| compound | symmetry | case | method | remark | result |
|---|---|---|---|---|---|
| tetragonal Cd2 O1 Se1 | #122 | Cd vacancy (V_Cd), in the growth that favours it most | r2SCAN with HSE06 band edges | further charges may be stable | formation energy ΔEf with the Fermi level at the center of the bandgap 1.52 eV |
| orthorhombic Ba3 Ge1 Mg1 N4(011) | #52 | terminated by half a layer of MgN2 over Ba, from the bulk band edges | r²SCAN | - | conduction band minimum below the vacuum level 0.77 eV |